First-principles data

hybrid DFT (HSE06) predicts that an O vacancy in a stack of monoclinic HfO2(010) between TiN(001) electrodes with 7.5 more O per nm² (7.0 Å from the electrode's outer plane at interface 2, in the monoclinic HfO2, at a site bonded to 4 Hf, 9.4×10¹³ per cm²) (remark: one site in one model; only metastable here; not checked against measurements) has a formation energy with the electron reservoir at the electrode Fermi level and O2 molecules as the atomic reservoir of 6.45 eV, a ΔE_scav for this O taking an inner N site of the electrode, with the N displaced towards or into the interface, negative if favorable of 5.87 eV, a scavenging energy for moving this site's O into an existing N vacancy in the electrode (negative = favourable) of 1.70 eV and an energy to move O from this site to the nearer interface (negative if favorable) of 4.18 eV.